First-principles data

* LaCuO (No. 129): HSE06 lowest optical phonon frequency at Γ (imaginary shown as negative) -30.80 cm⁻¹
* La₂Au (No. 225): SevenNet-0 (machine-learned potential) lowest optical phonon frequency at Γ (imaginary shown as negative) 72.20 cm⁻¹